Computed values

When Ba2 Ga1 Sc1 Te5 (Cmc2₁, #36) is calculated with r²SCAN+rVV10, the energy of the nonpolar reference structure relative to the polar phase is 138 meV per atom. We ran DFT-r2SCAN on enargite (Cu₃AsS₄) and found that its energy of the nonpolar reference structure relative to the polar phase is 175 meV per atom. When 3R-molybdenum disulphide (R3m, #160) is calculated with r²SCAN+rVV10, the energy of the nonpolar reference structure relative to the polar phase is 292 meV per atom. When Ir1 P1 Se1 (Pca2₁, #29) is calculated with DFT-r2SCAN, the energy of the nonpolar reference structure relative to the polar phase is 693 meV per atom.